When an extra Zn atom in H-free amorphous silicon oxycarbide with 9% C (charge state 0, averaged over the lowest-energy site in each cell) is calculated with HSE06 on r2SCAN geometries (remark: not checked against measurements; the glass is a bond-switching model), the solution energy relative to a free Zn atom is -0.23 eV.
When Ge–N bond cleavage in Ge(OH)3-NHGe(OH)3 (a cluster model of an oxidized germanium nitride surface) by OH⁻ in aqueous solution (3 added explicit waters, c(etchant) = 1 mol/L, along the associative path) is calculated with LC-ωPBE-D3(BJ)/SMD//B3LYP-D4 (remark: this method missed its lab check; in ωB97M-V/SMD it lies below a neighboring minimum, so is no barrier from that side), the TS4 Gibbs energy ΔG referenced to the separate reactants at 25 °C (Ge–N bond rupture) is 5.5 kJ/mol.
We ran ωB97X-D3(BJ) on gaseous Zr(NEt2)2⁺ (doublet, rearranged, cation of: bis(diethylamido)zirconium) and found that its Hirshfeld charge on Zr is 0.63 e and its Hirshfeld spin population ρ_spin(Zr) is 0.92.
When gaseous SiF3(NHMe) (name: trifluoro(methylamino)silane) is calculated with ωB97X-D3(BJ), the Si–F distance (center to ligand) is 1.583 Å, the d(Si–N) is 1.672 Å, the min ∠F-Si-F is 104 degrees, the largest F–Si–F bond angle is 110 degrees, the smallest F–Si–N bond angle is 109 degrees and the maximum F-Si-N angle is 115 degrees.
We ran r2SCAN ΔSCF on r2SCAN+rVV10 geometries on a surface O atom (bonded to N of the adsorbate; 2.7 Å above the adsorbate-free surface's top heavy atom) beside reacted NF3 (split into NO (with O from the slab, with no bond to the surface) and 3 × F (on Zr)) on bare monoclinic ZrO2(-111) (coverage 0.75 per nm²) (remark: its lab check passed, but had no case like this; other products may be lower; functionals disagree widely) and found that its initial-state contribution to the O 1s core-level shift relative to the substrate peak is 6.74 eV.
When Mo(HCl)(NH)Cl4* → Mo(NH)Cl4* + HCl* on the Mo/N-terminated β-Mo2N(001) surface is calculated with optB88-vdW//rev-vdW-DF2 (remark: this method puts whole depositions too far uphill), the surface reaction energy ΔE, each adsorbate in its own cell is -1.49 eV.
When the CH3CH/Pt(111) adsorption system is calculated with r2SCAN+rVV10//rev-vdW-DF2 (remark: the same calculation in rev-vdW-DF2 missed its lab check), the formation energy with CH4(g) and H2(g) as reference states is 1.14 eV.
We ran optB88-vdW//r2SCAN+rVV10 on the reaction ethanedithiol → C2H5S2* + H* (by S-H scission; ethanedithiol = 1,2-ethanedithiol) on pristine Cu(111) (simulation cell cross-section 0.88 nm²) (remark: not checked against measurements) and found that its reaction energy to the adsorbed products relative to the separated reactants (annealed surface) is -1.60 eV.
When the gas-phase reaction SiMe3(NC4H8) → SiMe3 + NC4H8 (NC4H8: pyrrolidino) is calculated with CCSD(T)//PBE0-D3(BJ) (remark: not checked against measurements), the ΔH_diss(298 K) of the bond is 396.0 kJ/mol.
We ran PBE0-D3(BJ)//ωB97X-D3(BJ) on the gas-phase dissociative electron attachment e⁻ + MoF4 → MoF3 + F⁻ (remark: not checked against measurements) and found that its minimum energy thermochemically required for the reaction at 0 K is 1.22 eV.
When [Cu(CN)(H2O)4]⁺(aq) (square pyramidal, doublet, ligand bound by 1 C; ligand, in any protonation state: cyanide) is calculated with ωB97M-V/SMD//B3LYP-D4 with 12 explicit outer waters, the total IAO charge on the outer water molecules is 0.47 e.
When S substituting for Ni at the (101) twin boundary in MnP-type NiSi (0.99 solute atoms per nm²) is calculated with r2SCAN (remark: a lower structure may exist), the minimum S-Ni distance is 2.24 Å, the minimum S-Si distance is 2.75 Å, the Bader charge on the sulfur solute is -0.65 e and the grain boundary expansion relative to the clean boundary, measured along the boundary normal is 0.03 Å.
When an aluminum vacancy adjacent to an oxygen vacancy in θ-alumina [No. 12] (lowest-energy structure taken separately for each charge) is calculated with HSE06 (remark: not checked against measurements), the minimum principal component of the elastic dipole tensor, charge state -1, Fermi level at the valence band maximum (positive for expansion) is -15.6 eV, the P_2 (principal elastic dipole components ordered P_1 ≤ P_2 ≤ P_3, positive = expansive), q = -1, E_F = E_VBM is -0.2 eV and the elastic dipole tensor, max. principal value (q = -1, E_F at VBM, > 0 for expansion) is 7.1 eV.
We ran r2SCAN+rVV10//rev-vdW-DF2 on the reaction CH3NH* → CH3N* + H* on Si-terminated IrSi(011) (axes b < a < c) (remark: the same calculation in rev-vdW-DF2 missed its lab check) and found that its E_a from the adsorbed reactant is 1.48 eV.
We ran RPBE + a wind-force scattering model on the hop of a host Al atom into an adjacent Al vacancy in Al4Ca [No. 139] (diffusion step of 2.55 Å between crystallographically equivalent Al sites, Wyckoff position 4e, displacement 0, 0, 0.23 in lattice coordinates) (remark: the same calculation in r2SCAN missed its lab check; the scattering model may not suit this case) and found that its electron-wind coefficient K = Z*_wind ρ for current along the jump (negative for a push along the electron flow) is -212 uOhm cm.
When c-[C(CHCH2)CHCH(O)CHCHCH]* + O* → c-[C(CCH2)CHCH(O)CHCHCH]* + OH* on Mo(111) is calculated with rev-vdW-DF2 (remark: not checked against measurements), the surface reaction energy ΔE, each adsorbate in its own cell is 0.69 eV.
We ran rev-vdW-DF2//r2SCAN+rVV10 on the reaction F(g) → F(surface) on F-covered W(110) at a coverage of 10.6 F atoms/nm², starting from the clean surface (0.85 nm^2 surface supercell) (remark: r2SCAN+rVV10 missed its lab check) and found that its integral reaction energy at this coverage, averaged from zero coverage is -5.10 eV.
We ran binary-encounter-Bethe (BEB) theory on Hartree-Fock orbitals with an ωB97M-V threshold on gaseous ZnCl2(NCMe) (name: (acetonitrile)dichlorozinc) (remark: not checked against measurements) and found that its k_iz (Maxwellian, T_e = 2 eV) is 3.5e-16 m³/s, its k_iz (Maxwellian, T_e = 3 eV) is 3e-15 m³/s, its k_iz (Maxwellian, T_e = 5 eV) is 2e-14 m³/s and its k_iz (Maxwellian, T_e = 10 eV) is 1e-13 m³/s.
We ran PBEsol ΔSCF on r2SCAN geometries on an aluminum interstitial in aluminum nitride (charge +1, atom: Al with 4 N at 1.84 to 1.97 Å and 1 Al at 2.49 Å, bonded to the defect's own Al) (remark: such values missed their lab check, which had only other elements) and found that its ΔE_B(Al 2p) relative to the perfect crystal is 0.95 eV.
When hcp Zn [P63/mmc] is calculated with PBEsol (remark: not checked against measurements), the ρλ along the a axis at constant λ is 10.3 ×10⁻¹⁶ Ω m², the ρλ along the c axis at constant λ is 7.44 ×10⁻¹⁶ Ω m² and the product of bulk resistivity and electron mean free path, averaged over current directions, with constant mean free path is 9.13 ×10⁻¹⁶ Ω m².
When COH(ads) → OH(ads) + C(ads) on Si-terminated NiSi2(111) is calculated with optB88-vdW//rev-vdW-DF2 (remark: the same calculation in rev-vdW-DF2 missed its lab check), the E_a from the adsorbed reactant is 0.62 eV.
We ran PBEsol on HSE06 geometries on an oxygen substitutional on nitrogen in h-boron nitride [No. 194] (at the measured lattice, charge 0, spin 1/2, about Cs symmetry, nucleus: N with 3 B at 1.43 to 1.46 Å, 3.88 Å from the atom with the most spin, mean of 2 alike) (remark: the sign means little, as η is near 1) and found that its ¹⁴N quadrupole coupling constant e²qQ/h is 0.00 MHz.
We ran HISS + one-dimensional multiphonon theory with HSE06 coupling on Li on Zn's site in InGaZnO4 [P2/m] (with its cations ordered, net spin 1 μB at charge 0 and 0 μB at charge -1) (remark: such values missed their lab check badly, and real capture can be far faster) and found that its direct non-radiative multiphonon capture cross-section for electrons at room temperature, defect initially in charge state 0 is 3.9e-21 cm².
We ran transition-state theory on rev-vdW-DF2//r2SCAN+rVV10 on TiCl4 adsorbed on amorphous HfO2 with 6.7 OH per nm² (1.19 nm² cell, gas at 10 Pa) (remark: not checked against measurements; includes a surface proton's move; one patch of a glass that a learned potential made; the adsorbed molecule has a nearly broken bond) and found that its log10 of the equilibrium site occupancy (fraction of sites) by the intact molecule at 250 °C, neglecting reactions is 0.0.
When Cl substituting for Si at the Σ5 (310)[001] symmetric tilt grain boundary in fluorite CoSi2 (one solute atom per 0.89 nm²) is calculated with r2SCAN (remark: not checked against measurements; a lower, rearranged form isn't counted; the host has moments that may be an artifact; the fracture surfaces are metastable), the Rice-Wang ΔW_sep per solute, no solute migration to a better surface site after cleavage (< 0 embrittling) is -2.36 eV, the change in the Griffith work of interfacial separation due to the solute (solute left at the site where cleavage finds it) is -0.42 J/m^2 and the surface segregation energy from a substitutional site in bulk CoSi2, solute left at its as-cleaved site (negative if bound) is -4.63 eV.
When an O atom (bonded to 1 In and 3 Zn; 2.53 Å from the defect) at interstitial H (charge -1; as H on metal; nearest metals Zn at 1.7 Å, Zn at 1.7 Å, Zn at 1.8 Å, Zn at 2.8 Å and In at 3.2 Å) in amorphous In-Zn oxide (In:Zn = 1:2) is calculated with r2SCAN (remark: such values missed their lab check; a learned potential made the glass; it may ionize in a larger cell; usually not the lowest form at this charge), the ¹⁷O quadrupole coupling constant (C_Q) is 2.52 MHz and the EFG tensor asymmetry is 0.61.
We ran DD-r2SCAN on Ge on Si's site next to a vacancy of N in β-Si3N4 [P63/m] (on the N site with 3 Si neighbours at a mean 1.73 Å, net spin 0 μB at charge +1 and 1 μB at charge 0, in a metastable form at charge +1) (remark: from an extrapolated curve; such barriers missed their lab check, and real ones can be far lower) and found that its classical electron trapping barrier from configuration-coordinate potential energy curves, defect charge +1 before capture is 1.26 eV.
We ran B2GP-PLYP-D3(BJ)//ωB97X-D3(BJ) on electron-impact cracking of GaOBr gas to GaO⁺ + Br + 2e⁻ (remark: not checked against measurements) and found that its minimum energy thermochemically required for the reaction at 0 K is 13.22 eV.
When AlH3/γ-TiAl(110) (Al-terminated) is calculated with r2SCAN+rVV10//rev-vdW-DF2 (remark: the same calculation in rev-vdW-DF2 missed its lab check on binding energies; the slab's lower magnetic state isn't used), the harmonic ΔG_ads at 200 °C, 10 Pa is -1.08 eV, the harmonic ΔG_ads at 300 °C, 10 Pa is -0.84 eV and the harmonic ΔG_ads at 400 °C, 10 Pa is -0.60 eV.
When gaseous AlH2(dmpd) (dmpd: 2,4-dimethylpentadienyl) is calculated with ωB97X-D3(BJ), the permanent electric dipole moment (μ) is 3.09 D.
When CCC(C)O* dissociation into CCO* and C2* on Ru(10-11) is calculated with rev-vdW-DF2, the d(C–C) at the saddle point for the bond being cleaved is 2.17 Å, the imaginary frequency of the transition state (magnitude, rigid slab) is 362 1/cm, the net atomic Bader charges summed over the adsorbate in the transition state is -1.27 e and the ZPE correction to E_a,fwd is -0.03 eV.
When the reaction Al(C2H5)3* + RhCl3* → Al(C2H5)3Cl* + RhCl2* on the Al/Rh-terminated RhAl(110) surface is calculated with harmonic transition-state theory on rev-vdW-DF2 (remark: this method missed its lab check on barriers; only an estimate, as no saddle converged), the log10 of the forward rate constant in s⁻¹ at 200 °C, per site at unit coverages is 4.6, the log10 of the forward rate constant in s⁻¹ at 300 °C, per site at unit coverages is 5.7, the log10 of the forward rate constant in s⁻¹ at 400 °C, per site at unit coverages is 6.5 and the base-10 logarithm of the per-site reverse rate constant in s⁻¹ at 300 °C and unit coverages is 2.8.